Simulation summary

amorphous Al2O3 with 7.2 OH per nm², N atom (bonded to 2 C and Mo; accepting an H bond from O; one of 2 alike) of intact adsorbed Mo(NMe2)4, coverage 0.90 per nm²; r2SCAN+rVV10 (remark: one small patch, and a learned potential made the glass; the surface is metastable, as it has a lower form; at best metastable, as a reacted form is lower); bond distance R(N–C) 1.46 angstrom; bond distance R(N–Mo) 1.97 angstrom; H···acceptor distance of the hydrogen bond accepted from O 2.35 angstrom; vertical offset Δz from the highest non-H atom of the pre-adsorption surface 1.8 angstrom
reaction RhCl(PF3)2* + AlI2* → Rh(PF3)2* + AlClI2* on the Al/Rh-terminated RhAl(110) surface; harmonic transition-state theory on RPBE//rev-vdW-DF2 (remark: a pose with a barely broken bond is lower; only an estimate, as no saddle converged); 300 °C reverse rate constant per site at unit coverages, log10(k/s⁻¹) 5.8